Simulation summary

| Formula | Symmetry | System | Functional | Work function [eV] |
|---|---|---|---|---|
| ZrAgAl intermetallic | P63/mmc, hexagonal | (11-20) facet, 4.5 Å slab | r2SCAN+rVV10 | 4.39 |
| YHfPt4Ga2 intermetallic | P-6m2, hexagonal | (11-20) facet, 4.3 Å slab | GGA-PBEsol | 4.33 |